First-principles data

Within the learned potential PET-MAD, at its own relaxed structure and not DFT's, Y₇Si₃ [#186] is found to have a V_0 (MLIP-relaxed structure) of 26.89 Å^3/atom, a MLIP formation energy (MLIP-relaxed structures) of -0.626 eV/atom and a formation energy with respect to competing phases, with relaxations and energies from the same ML interatomic potential of 13 meV atom⁻¹.
ThB₄C₂ [#139] (nonmagnetic calculation) was studied in r2SCAN, where its calculated density equals 8.15 g/cc, its cohesion energy equals 6.76 eV/atom and its total density of states (TDOS) at E_F equals 0.107 per eV per atom.
La₂CoTiAsN₃ [#129] was studied in r2SCAN (remark: the magnetic order is undecided), where its largest atom-resolved magnetic moment equals 0.63 μ_B, its magnetization equals 0.05 T, its absolute spin polarisation at the Fermi level equals 35 % and its energy gain of the FM state over the most stable alternative spin configuration equals 0.0 meV per magnetic atom.
TaVMn₂Sb₂ [#115] was studied in r2SCAN, where its G equals 61 GPa and its Young's modulus E equals 151 GPa.
Within r2SCAN, Ti₃B₂C₂ [#166] is found to have an E_form of -1.0 eV/atom.
Within r2SCAN, Cs12P4O3Se5S8 [P1] is found to have a calculated density of 3.73 g/cc, a signed distance to the hull of all other phases (positive above) of 26 meV atom⁻¹ and a cohesion energy of 3.45 eV/atom.
W₃In [#129] was studied in r2SCAN, where its calculated density equals 15.01 g/cc, its signed distance to the hull of all other phases (positive above) equals 24 meV atom⁻¹, its cohesion energy equals 6.55 eV/atom and its total density of states (TDOS) at E_F equals 0.40 per eV per atom.
Within r2SCAN+rVV10, CdZn₂TeSe₂ [#9] is found to have a mean atomic volume of 26 Å^3/atom.
Within r2SCAN, the NaBaPoBr (102) surface [#129] is found to have a surface energy per unit area of 0.2 J/m².
Within r2SCAN, Ag12Au17 [I-43m] is found to have an E_form of 0.0 eV/atom.
Within r2SCAN+rVV10, Cu₂Hg₂SnO₅ [#15] is found to have a theoretical band gap of 0.9 eV.
Fe₇Al₈ [#12] was studied in r2SCAN, where its G equals 75 GPa and its Young's modulus E equals 190 GPa.